PH₄Br (space group P4/nmm, #129), neutral interstitial hydrogen, 48-atom cell by PBEsol0 (remark: doubtful: differences from other cells or methods may come from unequal k-meshes, smearings or other settings) → largest atomic spin magnetic moment 0.564 Bohr magnetons
Fe2CoNi4 (space group I4/mmm) by DFT (PBEsol) (remark: doubtful: a reported test of magnetic order or of stability may not show what is said of it) → largest atomic spin magnetic moment 2.445 Bohr magnetons
Cr₂Ag₂SbS₆ (space group C2/m, #12), (010) surface plane, 10.7 Å film by DFT-LDA → largest atomic spin magnetic moment 3.004 Bohr magnetons
MnAlSi (space group Pnma, #62), (010) surface plane, 9.1 Å film by SCAN+rVV10 (remark: doubtful: the run may have ended in a false, metastable or unconverged electronic or spin state) → largest atomic spin magnetic moment 3.472 Bohr magnetons
FeGeOSe (space group Pca2₁, #29), 2D sheet, 2 layers by BEEF-vdW (remark: not the ground state; doubtful: the cells may differ in a second way, such as a distortion that only some of them made, so their differences needn't come from the stated change) → largest atomic spin magnetic moment 3.461 Bohr magnetons
H4MnPO5F (space group P-1) by rVV10 → largest atomic spin magnetic moment 4.363 Bohr magnetons
brannerite-type UTi₂O₆ by r2SCAN meta-GGA → largest atomic spin magnetic moment 1.875 Bohr magnetons
LiFeTi₂O₆ (space group R3, #146) by WC (remark: not the ground state) → largest atomic spin magnetic moment 3.908 Bohr magnetons
TaV₂MoO₆ (space group P1, #1) by r2SCAN meta-GGA (remark: doubtful) → largest atomic spin magnetic moment 2.111 Bohr magnetons
NaMgCuF₆ (space group P312, #149), (11-20) surface plane, 10.3 Å film by mBEEF (remark: doubtful: the run may have ended in a false, metastable or unconverged electronic or spin state) → largest atomic spin magnetic moment 1.173 Bohr magnetons
Cs₂RuF₂I₄ (space group I4/mmm, #139) by r²SCAN0 → largest atomic spin magnetic moment 1.808 Bohr magnetons
LuCr4Al8 (space group I4/mmm) by BLYP (remark: doubtful) → largest atomic spin magnetic moment 0.214 Bohr magnetons